First-principles data

We ran PBEsol on IrCoSi4 [#166] and found that its ΔE_f is -0.55 eV atom⁻¹.